Within GGA-PBEsol, tetragonal Cu<sub>4</sub>Ta<sub>5</sub>Ge<sub>4</sub> (101) (I4/m) (3.4 Å film) is found to have a calculated band gap of 0.00 eV.